transition-state theory on optB88-vdW//r2SCAN+rVV10 gives tetrakis(dimethylamido)hafnium adsorbed on a full inhibitor layer of pivalic acid (bound by tBuCOOH + NH2* → C5H9O2* + NH3; 3.4 per nm²), less one molecule per cell, on amorphous Si3N4 with 4.3 NH2 and 4.3 NH per nm² (1.16 nm² cell) (remark: not checked against measurements; one patch of a glass that a learned potential made; the slab has a lower form; with estimated vibrations) a Arrhenius activation energy of molecular desorption (250 °C) of 0.96 eV, a log10 of the rate constant of molecular desorption in s⁻¹ (150 °C) of 7.6, a log10 of the rate constant of molecular desorption in s⁻¹ (250 °C) of 9.8 and a log10 of the rate constant of molecular desorption in s⁻¹ (350 °C) of 11.3.
transition-state theory on optB88-vdW//r2SCAN+rVV10 predicts that (cyclopentadienyl)tris(dimethylamido)hafnium adsorbed on a full inhibitor layer of benzotriazole (bound by benzotriazole + OH* → C6H4N3* + H2O; 2.1 per nm²) on amorphous SiO2 surface with an OH density of 4.1 nm⁻² (lateral cell area: 1.45 nm²) (remark: not checked against measurements; one patch of a glass that a learned potential made; the slab has a lower form; with estimated vibrations) has a Arrhenius activation energy of molecular desorption (250 °C) of 1.24 eV, a log10 of the rate constant of molecular desorption in s⁻¹ (150 °C) of 4.3, a log10 of the rate constant of molecular desorption in s⁻¹ (250 °C) of 7.1 and a log10 of the rate constant of molecular desorption in s⁻¹ (350 °C) of 9.0.
transition-state theory on optB88-vdW//r2SCAN+rVV10 gives bis(ethylcyclopentadienyl)ruthenium adsorbed on a full inhibitor layer of acetic acid (bound by AcOH → C2H3O2* + ½ H2; 6.7 per nm²), less one molecule per cell, on Cu (111), bare (lateral cell area: 1.48 nm²) (remark: not checked against measurements; with estimated vibrations) a Arrhenius activation energy of molecular desorption (250 °C) of 0.77 eV, a log10 of the rate constant of molecular desorption in s⁻¹ (150 °C) of 9.0, a log10 of the rate constant of molecular desorption in s⁻¹ (250 °C) of 10.8 and a log10 of the rate constant of molecular desorption in s⁻¹ (350 °C) of 12.0.
transition-state theory on ωB97M-V//r2SCAN+rVV10 predicts that aniline adsorbed on hydroxylated hexagonal La2O3(0001) (10.0 OH/nm²) (lateral cell area: 1.20 nm²) (remark: not checked against measurements; includes a rearrangement of the surface; the slab has a lower form; the surface has many forms, and lower ones may exist) has a Arrhenius activation energy of molecular desorption (250 °C) of 1.05 eV, a log10 of the rate constant of molecular desorption in s⁻¹ (150 °C) of 5.3, a log10 of the rate constant of molecular desorption in s⁻¹ (250 °C) of 7.7, a log10 of the rate constant of molecular desorption in s⁻¹ (350 °C) of 9.3 and a log10 of the rate constant of molecular desorption in s⁻¹ (450 °C) of 10.5.
transition-state theory on r2SCAN+rVV10 gives HfCl4 adsorbed on a full inhibitor layer of benzaldehyde (bound by benzaldehyde → C7H5O* + ½ H2; 2.0 per nm²), less one molecule per cell, on bare W(110) (1.48 nm² cell) (remark: not checked against measurements; with estimated vibrations) a Arrhenius activation energy of molecular desorption (250 °C) of 2.92 eV, a log10 of the prefactor of molecular desorption in s⁻¹ (250 °C) of 18.3, a log10 of the rate constant of molecular desorption in s⁻¹ (150 °C) of -16.5, a log10 of the rate constant of molecular desorption in s⁻¹ (250 °C) of -9.8 and a log10 of the rate constant of molecular desorption in s⁻¹ (350 °C) of -5.3.
transition-state theory on rev-vdW-DF2//r2SCAN+rVV10 predicts that HfCl4 adsorbed on a full inhibitor layer of acetylacetone (enol) (bound by Hacac → C5H7O2* + H*; 2.6 per nm²), less one molecule per cell, on bare C54-TiSi2(001) (1.57 nm² cell) (remark: not checked against measurements; the slab has a lower form; with estimated vibrations) has a Arrhenius activation energy of molecular desorption (250 °C) of 2.68 eV, a log10 of the rate constant of molecular desorption in s⁻¹ (150 °C) of -14.4, a log10 of the rate constant of molecular desorption in s⁻¹ (250 °C) of -8.2 and a log10 of the rate constant of molecular desorption in s⁻¹ (350 °C) of -4.1.
transition-state theory on rev-vdW-DF2//r2SCAN+rVV10 gives MoCl5 adsorbed on a full inhibitor layer of acetylacetone (enol) (bound by Hacac + OH* → C5H7O2* + H2O; 3.1 per nm²), less one molecule per cell, on amorphous Ta2O5 with 4.7 OH per nm² (1.27 nm² cell) (remark: not checked against measurements; one patch of a glass that a learned potential made; the slab has a lower form; with estimated vibrations) a Arrhenius activation energy of molecular desorption (400 °C) of 1.21 eV, a log10 of the rate constant of molecular desorption in s⁻¹ (250 °C) of 5.6, a log10 of the rate constant of molecular desorption in s⁻¹ (400 °C) of 8.2 and a log10 of the rate constant of molecular desorption in s⁻¹ (550 °C) of 9.8.
transition-state theory on rev-vdW-DF2//r2SCAN+rVV10 predicts that tricarbonyl(1,3-cyclohexadiene)ruthenium adsorbed on a full inhibitor layer of bis(dimethylamino)dimethylsilane (bound by SiMe2(NMe2)2 → SiC4H12N* + C2H6N*; 1.1 per nm²), less one molecule per cell, on clean TiN(100) (lateral cell area: 1.78 nm²) (remark: not checked against measurements; with estimated vibrations) has a Arrhenius activation energy of molecular desorption (250 °C) of 0.85 eV, a log10 of the rate constant of molecular desorption in s⁻¹ (150 °C) of 9.1, a log10 of the rate constant of molecular desorption in s⁻¹ (250 °C) of 11.0 and a log10 of the rate constant of molecular desorption in s⁻¹ (350 °C) of 12.3.
transition-state theory on r2SCAN+rVV10 predicts that tetrakis(dimethylamido)hafnium adsorbed on a full inhibitor layer of bis(dimethylamino)dimethylsilane (bound by SiMe2(NMe2)2 + H* → SiC4H12N* + C2H7N; 2.0 per nm²), less one molecule per cell, on amorphous TiO2 surface with an OH density of 4.1 nm⁻² (lateral cell area: 1.46 nm²) (remark: not checked against measurements; one patch of a glass that a learned potential made; with estimated vibrations) has a Arrhenius activation energy of molecular desorption (250 °C) of 1.96 eV, a log10 of the prefactor of molecular desorption in s⁻¹ (250 °C) of 23.0, a log10 of the rate constant of molecular desorption in s⁻¹ (150 °C) of -0.3, a log10 of the rate constant of molecular desorption in s⁻¹ (250 °C) of 4.1 and a log10 of the rate constant of molecular desorption in s⁻¹ (350 °C) of 7.2.
transition-state theory on optB88-vdW//r2SCAN+rVV10 gives MoCl5 adsorbed on a full inhibitor layer of butylphosphonic acid (bound by BuPO3H2 → PC4H10O3* + ½ H2; 5.9 per nm²), less one molecule per cell, on Mo (110), bare (lateral cell area: 1.54 nm²) (remark: not checked against measurements; each molecule is taken to wait as the bound ion; the adsorbed precursor is ionized, so this holds only at about one per cell; the reference layer relaxed to a lower form; with estimated vibrations) a Arrhenius activation energy of molecular desorption (400 °C) of 1.98 eV, a log10 of the rate constant of molecular desorption in s⁻¹ (250 °C) of -2.3, a log10 of the rate constant of molecular desorption in s⁻¹ (400 °C) of 2.0 and a log10 of the rate constant of molecular desorption in s⁻¹ (550 °C) of 4.7.
transition-state theory on r2SCAN+rVV10 gives HfCl4 adsorbed on a full inhibitor layer of benzotriazole (bound by benzotriazole → C6H5N3*; 1.9 per nm²) on bare Ru(0001) (1.57 nm² cell) (remark: not checked against measurements; with estimated vibrations) a Arrhenius activation energy of molecular desorption (250 °C) of 2.55 eV, a log10 of the prefactor of molecular desorption in s⁻¹ (250 °C) of 17.6, a log10 of the rate constant of molecular desorption in s⁻¹ (150 °C) of -12.8, a log10 of the rate constant of molecular desorption in s⁻¹ (250 °C) of -7.0 and a log10 of the rate constant of molecular desorption in s⁻¹ (350 °C) of -3.0.
transition-state theory on r2SCAN+rVV10 predicts that HfCl4 adsorbed on a full inhibitor layer of (dimethylamino)trimethylsilane (bound by SiMe3(NMe2) + H* → SiC3H9* + C2H7N; 2.7 per nm²), less one molecule per cell, on amorphous Al2O3 surface with an OH density of 7.2 nm⁻² (lateral cell area: 1.11 nm²) (remark: not checked against measurements; one patch of a glass that a learned potential made; the slab has a lower form; with estimated vibrations) has a Arrhenius activation energy of molecular desorption (250 °C) of 1.83 eV, a log10 of the prefactor of molecular desorption in s⁻¹ (250 °C) of 18.4, a log10 of the rate constant of molecular desorption in s⁻¹ (150 °C) of -3.4, a log10 of the rate constant of molecular desorption in s⁻¹ (250 °C) of 0.8 and a log10 of the rate constant of molecular desorption in s⁻¹ (350 °C) of 3.6.
transition-state theory on optB88-vdW//r2SCAN+rVV10 predicts that tetrakis(ethylmethylamido)hafnium adsorbed on AlN(0001) with 3/4 ML NH2 and 1/4 ML NH3 on the top-layer Al atoms (lateral cell area: 1.00 nm²) (remark: not checked against measurements; crowded by its periodic images; the polar slab has an unscreened field) has a Arrhenius activation energy of molecular desorption (250 °C) of 1.20 eV, a log10 of the rate constant of molecular desorption in s⁻¹ (150 °C) of 5.5, a log10 of the rate constant of molecular desorption in s⁻¹ (250 °C) of 8.3, a log10 of the rate constant of molecular desorption in s⁻¹ (350 °C) of 10.1 and a log10 of the rate constant of molecular desorption in s⁻¹ (450 °C) of 11.4.
transition-state theory on HSE06-D3(BJ)//r2SCAN+rVV10 predicts that RuO4 adsorbed on amorphous HfO2 with 6.7 OH per nm² (1.19 nm² cell) (remark: not checked against measurements; a structure isn't fully relaxed; one patch of a glass that a learned potential made) has a Arrhenius activation energy of molecular desorption (250 °C) of 0.65 eV, a log10 of the rate constant of molecular desorption in s⁻¹ (150 °C) of 8.1, a log10 of the rate constant of molecular desorption in s⁻¹ (250 °C) of 9.6, a log10 of the rate constant of molecular desorption in s⁻¹ (350 °C) of 10.6 and a log10 of the rate constant of molecular desorption in s⁻¹ (450 °C) of 11.2.
transition-state theory on optB88-vdW//r2SCAN+rVV10 gives MoCl5 adsorbed on a full inhibitor layer of acetylacetone (enol) (bound by Hacac + OH* → C5H7O2* + H2O; 2.8 per nm²), less one molecule per cell, on Cu2O(100) with bridging OH at an areal density of 5.6/nm², standing in for copper's native oxide (lateral cell area: 1.43 nm²) (remark: not checked against measurements; with estimated vibrations) a Arrhenius activation energy of molecular desorption (400 °C) of 2.16 eV, a log10 of the rate constant of molecular desorption in s⁻¹ (250 °C) of -3.9, a log10 of the rate constant of molecular desorption in s⁻¹ (400 °C) of 0.8 and a log10 of the rate constant of molecular desorption in s⁻¹ (550 °C) of 3.7.
transition-state theory on rev-vdW-DF2//r2SCAN+rVV10 predicts that MoCl5 adsorbed on a full inhibitor layer of butylphosphonic acid (bound by BuPO3H2 + H* → PC4H10O3* + H2; 5.1 per nm²), less one molecule per cell, on H-terminated Si(100)-(2×1), one H per surface dimer atom (lateral cell area: 1.18 nm²) (remark: not checked against measurements; with estimated vibrations) has a Arrhenius activation energy of molecular desorption (400 °C) of 0.49 eV, a log10 of the rate constant of molecular desorption in s⁻¹ (250 °C) of 11.8 and a log10 of the rate constant of molecular desorption in s⁻¹ (400 °C) of 12.9.